Q: What does HISS give for N on O's site in theta-Al2O3 in C2/m (on the O site with 3 Al neighbours at a mean 1.83 Å, net spin 0 μB at charge +3 and 1 μB at charge +2) (remark: it has rearranged away from the named sites; the same atoms are lower as another defect; a lower electronic state was found; such values missed their lab check)?
A: The classical (Franck-Condon) emission energy for radiative electron capture at charge +3 is 1.15 eV and the vertical hole photoionization energy of the defect in charge state +3 is 6.69 eV.